{"formula": "one cesium atom on an unsupported 1T-phase HfS2 monolayer with one sulfur vacancy on the upper side", "case": "relaxed adsorption geometry, approach from above, periodic sheet of 47 atoms", "xc": "HSE06+rVV10 on r²SCAN+rVV10 geometries", "top filled electronic level, measured from the vacuum level on the side where the atom sits [eV]": -4.05, "LUMO level, with the atom-side vacuum level as zero [eV]": -3.79}
{"formula": "single Sr atom on freestanding GaS monolayer with one S vacancy in the top S layer", "case": "relaxed adsorption geometry, approach from above, periodic sheet of 63 atoms", "xc": "HSE06+rVV10 on r²SCAN+rVV10 geometries", "top filled electronic level, measured from the vacuum level on the side where the atom sits [eV]": -4.46, "LUMO level, with the atom-side vacuum level as zero [eV]": -2.71}
{"formula": "Nb single atom + V_Te(top) in free-standing 1H-MoTe2 monolayer", "case": "relaxed adsorption geometry, approach from above, periodic sheet of 62 atoms", "xc": "HSE06+rVV10 on r²SCAN+rVV10 geometries", "top filled electronic level, measured from the vacuum level on the side where the atom sits [eV]": -4.77, "LUMO level, with the atom-side vacuum level as zero [eV]": -3.75}
{"formula": "one V atom on free-standing monolayer 1H-WSe2 with O in place of one Se of the upper face", "case": "where it lands from above, in a periodic sheet of 81 atoms", "xc": "r²SCAN+rVV10", "top filled electronic level, measured from the vacuum level on the side where the atom sits [eV]": -3.92, "LUMO level, with the atom-side vacuum level as zero [eV]": -3.65}